DFT results

Formula & System & Functional & Remark & Result \\
\hline
VO(OiPr)3 adsorbed on hydroxylated α-Al2O3(0001), with 15.3 bridging OH per nm² & molecularly adsorbed at 0.73 per nm² & ωB97M-V//r2SCAN+rVV10 & not checked against measurements & adsorption energy, negative when adsorption is favourable -1.66 eV \\
CH$_{3}$F on the Mo/Si-terminated (110) surface of tetragonal MoSi$_{2}$ & - & rev-vdW-DF2 & this method missed its lab check & surface binding energy of the adsorbate, E$_{b}$ (negative if bound) -0.42 eV; formation energy w.r.t. CH$_{4}$(g) + HF(g) + H$_{2}$(g) 0.69 eV \\